Computed values

DFT-HSE06 run on lead chromium oxide (PbCrO4) [No. 88] finished: ΔEf = -1.42 eV/atom [experimental value: PbCrO4 (monoclinic, P21/c): formation enthalpy = -915 kJ/mol]
DFT-r2SCAN run on AuCu2GaTe4 [I-42m], neutral Te vacancy, 32-atom cell, from the pure elements finished: defect formation enthalpy ΔHf = 1.72 eV
DFT-PBEsol run on CaGa4O7 [C2/c], Hg substituting for Ga (site 2 of 2), 1 in 8 finished: substitutional energy = 5.96 eV
DFT-PBEsol run on rock salt YP [No. 225], neutral Y self-interstitial (Y_i), 32-site supercell finished: average DOS within approximately ±0.4 eV of the Fermi level = 0.218 states/eV per atom
DFT-r2SCAN run on tin germanide (SnGe13) [No. 1] finished: a = 4.058 Å, b-axis lattice constant = 9.081 Å, lattice constant c = 9.945 Å
DFT-PBEsol run on Ti2ZnN [P63/mmc], B substituting for N, 1 in 8 finished: substitutional energy = 3.39 eV
HSE06+D3(BJ) run on platinum gallium oxide (Pt3GaO8) [No. 166], Hg at the Ga position (Hg_Ga), site fraction 1/4 finished: substitutional energy = 5.33 eV
DFT (LDA) run on potassium thallium sulfide (KTlS3) [No. 9], N at the S position (N_S) (next to 2 S), site fraction 1/18 (remark: doubtful: it includes the strain energy of another functional's geometry) finished: substitutional energy = 1.88 eV
DFT-HSE06 run on Li2CdSiO4 [Pmn21], B substituting for Si, 1 in 4 (remark: doubtful: it includes the strain energy of another functional's geometry) finished: substitutional energy = 4.47 eV
DFT-PBEsol run on barium copper oxide (BaCu2O2) [No. 141], Cs at the Ba position (Cs_Ba), site fraction 1/6 (remark: doubtful: it relaxed to a cell whose proportions differ from the given one's by over 8%) finished: total spin moment ms of the cell = 0.647 μB, maximum site-projected spin moment = 0.080 μB
DFT-r2SCAN run on calcium platinum silicide (CaPtSi) [No. 198] finished: volume per atom = 21.3 Å3/atom
DFT-r2SCAN run on nickel copper oxide (Ni3CuO) [No. 221], Ag at the Cu position (Ag_Cu), site fraction 1/8 finished: a = 3.746 Å, average distance from the dopant site to its 12 nearest neighbors = 2.702 Å, lattice volume change on a per-atom basis = 0.942 %